{"compound": "alpha-quartz SiO₂", "space_group": "P3₂21", "system": "N–Li defect pair (N_O–Liᵢ), charge -1, spin 1/2, about C1 symmetry, nucleus: Si with 4 O at 1.66 to 1.74 Å, with the most spin", "method": "hybrid DFT (HSE06)", "remark": "this charge is never the stable one; the isotropic part lacks core polarization", "²⁹Si isotropic hyperfine coupling constant [MHz]": -969, "silicon-29 dipolar hyperfine coupling constant (A∥ − A_iso)/2 [MHz]": -38.1}
{"compound": "diamond cubic Si", "space_group": "Fd-3m", "system": "Pt on Si's site next to Sn on Si's site, charge -1, spin 1/2, about C1 symmetry, nucleus: Si with 4 Si at 2.36 Å, 5.9 Å from the atom with the most spin, mean of 2 alike", "method": "PBEsol on HSE06 geometries", "remark": "not a gapped ground state in this method; sensitive to the k-mesh; rough, as it's sensitive to the k-mesh; the isotropic part lacks core polarization", "²⁹Si isotropic hyperfine coupling constant [MHz]": -20.5, "silicon-29 dipolar hyperfine coupling constant (A∥ − A_iso)/2 [MHz]": -2.01}
{"compound": "3C-SiC", "space_group": "F-43m", "system": "B on C's site next to B on C's site, 3C polytype, charge +1, spin 1/2, about Cs symmetry, nucleus: Si with 2 C at 1.83 to 1.84 Å and 2 B at 1.98 Å, 1.98 Å from the atom with the most spin", "method": "DD-PBE0 on HSE06 geometries", "remark": "probably depends on the cell's size; the isotropic part lacks core polarization", "²⁹Si isotropic hyperfine coupling constant [MHz]": 9.81, "silicon-29 dipolar hyperfine coupling constant (A∥ − A_iso)/2 [MHz]": 2.88}
{"compound": "beta-Si₃N₄", "system": "Hf–O defect pair (Hf_Si–O_N), charge 0, spin 1/2, on the N site with 3 Si at a mean 1.73 Å, about Cs symmetry, nucleus: Si with 4 N at 1.73 to 1.74 Å, 4.64 Å from the atom with the most spin", "method": "r²SCAN on HSE06 geometries", "remark": "this charge is never the stable one; the isotropic part lacks core polarization", "²⁹Si isotropic hyperfine coupling constant [MHz]": -50.2, "silicon-29 dipolar hyperfine coupling constant (A∥ − A_iso)/2 [MHz]": -2.78}